| formula | symmetry | system | method | remark | result |
|---|---|---|---|---|---|
| NiSeS | #198 | - | r2SCAN+rVV10 | - | density of states N(E) averaged over approximately EF ± 0.4 eV 0.688 states/eV per atom |
| 6R-TaSe2 | R3m | Al substituting for Ta (site 1 of 2), 1 in 8 | SOGGA | doubtful: it includes the strain energy of another functional's geometry | substitution energy 1.0 eV |
| TiRh3 | Pm-3m | (111) surface, 8.8 Å film | r2SCAN+SOC | - | surface formation energy 2.3 J/m² |
| TaSiGe2 | #115 | - | HSE12s | - | density of states N(E) averaged over approximately EF ± 0.4 eV 0.593 states/eV per atom |
| triclinic CaGe2O5 | - | Mn substituting for Ge (MnGe) (site 3 of 3), 1 in 8 | DFT-r2SCAN | - | substitution energy 0.8 eV |
| HfZrS2Te2 | C2/m | sheet, 1 layer | r2SCAN+D3(BJ) | - | formation energy from the elements -1.3 eV per atom |
| RhPt2Bi4 | #12 | (001) facet, 12.1 Å film | DFT-HSE06 | - | density of states N(E) averaged over approximately EF ± 0.2 eV 0.460 states/eV per atom |
| CoNi5 | P2/m | - | DFT-r2SCAN | - | net spin moment 0.9 Bohr magnetons per atom |